{"compound": "Q³ α-cristobalite SiO2(101) surface (4.9 SiOH nm⁻²)", "system": "band of the Si-O stretch of OH bonded to Hf and Si (mixed with the motion of the slab's own bonds; one mode per cell) at the reacting site after the step O-HfCl3* + N2H4 → O-HfCl2(NHNH2)* + HCl (earlier: HfCl4 binds at O-H and loses Cl as HCl), 1.6 nm² cell", "method": "r2SCAN+rVV10", "remark": "such values missed their lab check in r2SCAN+rVV10; the product may have lower forms", "harmonic frequency [cm-1]": 840, "harmonic frequency with H replaced by D [cm-1]": 851}
{"compound": "diamond cubic Si", "space_group": "Fd-3m", "system": "Bi on Si's site next to interstitial H, charge 0, C3v symmetry, local vibrational mode: the highest of 2, mainly a stretch of Si-H", "method": "r2SCAN", "harmonic vibrational frequency [cm-1]": 1834, "ω_harm (64-site cell, 1 k-point) [cm-1]": 1810, "harmonic LVM frequency ω after D-for-H substitution at the defect [cm-1]": 1314, "wavenumber ν̃ in the harmonic approximation (Si-30 replacing one Si-28 atom 1.54 Å away from the defect's H) [cm-1]": 1832}
{"compound": "hydroxylated α-Al2O3(0001) (15.3 bridging OH/nm²)", "system": "band of the Si-O stretch of O bonded to two Al and Si (mixed with the skeletal bend at Si bonded to three C and O; one mode per cell) at the reacting site after the step O-H* + SiMe3(NMe2) → O-SiMe3* + HNMe2, 1.4 nm² cell", "method": "r2SCAN+rVV10", "remark": "such values missed their lab check in r2SCAN+rVV10; the product may have lower forms", "harmonic frequency [cm-1]": 914, "harmonic frequency with H replaced by D [cm-1]": 888}
{"compound": "β-Si3N4(0001) surface terminated with 6.0 NH2 and 6.0 NH per nm²", "system": "band of the antisymmetric N-H stretch of NH2 bonded to Si (one mode per cell) at the reacting site after the step N-H* + MoF6 → N-MoF5* + HF, 1.5 nm² cell", "method": "rev-vdW-DF2", "remark": "such values missed their lab check in r2SCAN+rVV10; the product may have lower forms", "harmonic frequency [cm-1]": 3483}